First-principles data

At the r²SCAN+rVV10 level, C_i in GeAsTe2 [P4/mmm] (remark: sensitive to the k-mesh) shows a binding energy of a single interstitial C atom of -2.20 eV.